{"compound": "Pa2Sc6C7", "space_group": "Fm-3m", "method": "DFT-r2SCAN", "B0 [GPa]": 149}
{"compound": "KZnZrF7", "space_group": "Cmcm", "method": "r²SCAN+U, scaled to measurement", "photoluminescence (PL) emission energy of divalent manganese from r2SCAN with a Hubbard U correction [eV]": 2.19}
{"compound": "WC-type MoN", "method": "DFT-PBEsol", "calculated bandgap energy [eV]": 0.0, "measured": "MoN (hexagonal, ordered, P63mc): band gap 0 eV (a metal, no gap)"}
{"compound": "Ag3Al2V3O12", "space_group": "Ia-3d", "method": "DFT-HSE06", "calculated direct gap Eg^dir [eV]": 3.49}
{"compound": "LiHf8Ti16C16S12", "space_group": "R3m", "method": "DFT-r2SCAN", "remark": "the magnetic order is undecided", "magnetization M [μ_B/atom]": 0.0}
{"compound": "Ti3Nb7B20", "space_group": "Pmmm", "system": "interstitial H atom", "method": "DFT-r2SCAN", "binding energy Eb of one inserted H atom [eV]": -2.20, "effective volume of one added hydrogen atom [Å3]": 2.6, "difference in total cell magnetic moment (with minus without one interstitial H atom) [Bohr magnetons]": 0.00}
{"compound": "Ti5N6", "space_group": "C2/m", "method": "DFT-r2SCAN", "formation energy [eV per atom]": -1.8}
{"compound": "Mg2HfTi2CN4", "space_group": "R-3m", "method": "DFT-r2SCAN", "density [g/cc]": 6.21, "energy relative to competing phases [meV per atom]": 51, "cohesive energy per atom [eV per atom]": 6.04, "density of states at the Fermi level [per eV per atom]": 0.05}
{"compound": "NaPd5", "space_group": "P6/mmm", "system": "(20-21) surface plane", "method": "DFT-r2SCAN", "electron work function [eV]": 4.4}
{"compound": "Mg2Ga4O2S5Cl2", "space_group": "P-3m1", "method": "DD-RSH-CAM", "calculated Eg (DD-RSH-CAM) [eV]": 2.37}
{"compound": "PbAl2S3", "space_group": "P-3m1", "system": "(0001) surface plane", "method": "DFT-r2SCAN", "surface energy γ [J/m^2]": 0.0}
{"compound": "IrSi2", "space_group": "P-3m1", "method": "DFT-r2SCAN", "magnetization M [μ_B/atom]": 0.0}
{"compound": "Sr3V2O8", "space_group": "R-3m", "method": "DFT-HSE06", "calculated direct gap Eg^dir [eV]": 5.48, "measured": "optical gap 3.85 eV (rhombohedral, fundamental absorption boundary, optical absorption)"}
{"compound": "Mg4In2N", "space_group": "I4_1/amd", "method": "DFT-r2SCAN", "V/N [Å³ per atom]": 18}
{"compound": "Na4Ga3Ge3O12(OH)", "space_group": "R3c", "method": "DFT-r2SCAN", "formation energy [eV per atom]": -1.9}
{"compound": "TaIr5Zn2", "space_group": "I4/mmm", "method": "DFT-r2SCAN", "density [g/cc]": 18.56, "energy relative to competing phases [meV per atom]": 20, "cohesive energy per atom [eV per atom]": 6.29, "density of states at the Fermi level [per eV per atom]": 0.37}
{"compound": "Mg2AlGe2P5", "space_group": "C222_1", "method": "DFT-r2SCAN", "V/N [Å³ per atom]": 22}
{"compound": "NaBiNiWO6", "space_group": "P21", "method": "DFT-HSE06", "largest site-resolved magnetic moment [Bohr magnetons]": 1.72, "spontaneous magnetization [T]": 0.00, "energetic preference for ferromagnetism over the lowest-lying alternative ordering [meV per magnetic atom]": -3}
{"compound": "Sc2Os3Ga", "space_group": "P63/mmc", "method": "DFT-r2SCAN", "V/N [Å³ per atom]": 16}
{"compound": "CaIr2As2", "space_group": "P3221", "method": "DFT-r2SCAN", "magnetization M [μ_B/atom]": 0.0}
{"compound": "ZnAlSbTe", "space_group": "Pmn21", "method": "G₀W₀@r²SCAN", "G0W0 onset of fast impact ionisation for electrons [eV]": 5.1, "G0W0 onset of fast hole-initiated impact ionisation [eV]": 5.0, "G0W0 electron lifetime at 15 eV above the CBM [fs]": 0.47, "calculated G0W0 band gap used for the impact ionization rates [eV]": 2.42}
{"compound": "SnGe3O6", "space_group": "R3", "method": "DFT-r2SCAN", "formation energy [eV per atom]": -1.6}
{"compound": "TiAlB4", "space_group": "P6/mmm", "method": "DFT-r2SCAN", "weighted surface energy of the Wulff shape [J/m^2]": 2.14, "Wulff area fraction of the main facet family [%]": 34, "Wulff shape flatness": 1.83, "elongation of the crystal's equilibrium form": 1, "Wulff crystal sphericity": 0.90, "nanoparticle formation energy (size 5 nm) [eV per atom]": -0.367}
{"compound": "YB3O6", "space_group": "Cccm", "method": "r²SCAN+rVV10", "formation energy [eV per atom]": -2.9}